PET-OMat-S (machine-learned potential) gives neutral interstitial Sc (Sc<sub>i</sub>) in Sc<sub>6</sub>Sn<sub>2</sub>N [Fm-3m] (36-atom supercell, referenced to the pure elements) a formation enthalpy of 4.14 eV. LDA predicts that the (110) face of ZrRuIrAl [F-43m] (4.4 Å slab) (remark: doubtful: it includes the strain energy of another functional's geometry) has a specific surface energy of 2.38 J m-2.